Calculated properties

[r2SCAN+SOC] Zn2CdTe3 [Cc, #9], n-type carriers: thermopower at room temperature for a doping level of 1e+18 cm⁻³ = -210 μV/K, thermopower at room temperature for a doping level of 1e+19 cm⁻³ = -70 μV/K
[r2SCAN+SOC] MgCd4Te5 [I-4m2], holes: thermopower at room temperature for a doping level of 1e+18 cm⁻³ = 482 μV/K, thermopower at room temperature for a doping level of 1e+19 cm⁻³ = 288 μV/K, thermopower at room temperature for a doping level of 1e+20 cm⁻³ = 114 μV/K, thermopower at room temperature for a doping level of 1e+21 cm⁻³ = 29 μV/K
[r2SCAN+SOC] TlF [Pbcm, #57], free holes: thermopower at room temperature for a doping level of 1e+18 cm⁻³ = 729 μV/K, thermopower at room temperature for a doping level of 1e+19 cm⁻³ = 531 μV/K, thermopower at room temperature for a doping level of 1e+20 cm⁻³ = 337 μV/K, thermopower at room temperature for a doping level of 1e+21 cm⁻³ = 169 μV/K
[HSE06+SOC] SbAsO4 [P21/m, #11], n-type carriers: thermopower at room temperature for a doping level of 1e+18 cm⁻³ = -606 μV/K, thermopower at room temperature for a doping level of 1e+19 cm⁻³ = -409 μV/K, thermopower at room temperature for a doping level of 1e+20 cm⁻³ = -223 μV/K, thermopower at room temperature for a doping level of 1e+21 cm⁻³ = -83 μV/K
[r2SCAN+SOC] LiNa2K3TeO6 [Cc, #9], free holes (remark: The holes are so heavy that they may hop rather than move in bands, which the calculation assumes): thermopower at room temperature for a doping level of 1e+18 cm⁻³ = 752 μV/K, thermopower at room temperature for a doping level of 1e+19 cm⁻³ = 553 μV/K, thermopower at room temperature for a doping level of 1e+20 cm⁻³ = 356 μV/K, thermopower at room temperature for a doping level of 1e+21 cm⁻³ = 164 μV/K
[r2SCAN+SOC] Li5SbO5 [C2/m], holes: thermopower at room temperature for a doping level of 1e+18 cm⁻³ = 710 μV/K, thermopower at room temperature for a doping level of 1e+19 cm⁻³ = 513 μV/K, thermopower at room temperature for a doping level of 1e+20 cm⁻³ = 325 μV/K, thermopower at room temperature for a doping level of 1e+21 cm⁻³ = 174 μV/K
[r2SCAN+SOC] wurtzite-stannite Cu2ZnGeS4 [Pmn21], electrons (remark: The undoped crystal's own electrons and holes change the coefficient by 10 μV/K or more up to 10¹⁸ per cm³ at 900 K, and the second set's often at heavier doping and lower temperature too. Those values hang on the gap, and on giving electrons and holes the same relaxation time. r2SCAN usually makes a gap too narrow. HSE06 gives these bands a gap of 1.77 eV): thermopower at room temperature for a doping level of 1e+18 cm⁻³ = -290 μV/K, thermopower at room temperature for a doping level of 1e+19 cm⁻³ = -120 μV/K, thermopower at room temperature for a doping level of 1e+20 cm⁻³ = -59 μV/K, thermopower at room temperature for a doping level of 1e+21 cm⁻³ = -46 μV/K
[HSE06+SOC] trechmannite AgAsS2, free holes: thermopower at room temperature for a doping level of 1e+18 cm⁻³ = 715 μV/K, thermopower at room temperature for a doping level of 1e+19 cm⁻³ = 516 μV/K, thermopower at room temperature for a doping level of 1e+20 cm⁻³ = 320 μV/K, thermopower at room temperature for a doping level of 1e+21 cm⁻³ = 127 μV/K
[HSE06+SOC] Hg3TeSe2 [Cc, #9], n-type carriers: thermopower at room temperature for a doping level of 1e+18 cm⁻³ = -85 μV/K, thermopower at room temperature for a doping level of 1e+19 cm⁻³ = -47 μV/K
[HSE06+SOC] Ag3PS4 [Pmn21, #31], n-type carriers: thermopower at room temperature for a doping level of 1e+18 cm⁻³ = -317 μV/K, thermopower at room temperature for a doping level of 1e+19 cm⁻³ = -138 μV/K, thermopower at room temperature for a doping level of 1e+20 cm⁻³ = -38 μV/K
[HSE06+SOC] Ag2GeTe3 [Cc], holes: thermopower at room temperature for a doping level of 1e+18 cm⁻³ = 387 μV/K, thermopower at room temperature for a doping level of 1e+19 cm⁻³ = 216 μV/K, thermopower at room temperature for a doping level of 1e+20 cm⁻³ = 97 μV/K, thermopower at room temperature for a doping level of 1e+21 cm⁻³ = 34 μV/K
[HSE06+SOC] cubic perovskite ZrSrO3, n-type carriers: thermopower at room temperature for a doping level of 1e+18 cm⁻³ = -522 μV/K, thermopower at room temperature for a doping level of 1e+19 cm⁻³ = -327 μV/K, thermopower at room temperature for a doping level of 1e+20 cm⁻³ = -153 μV/K, thermopower at room temperature for a doping level of 1e+21 cm⁻³ = -45 μV/K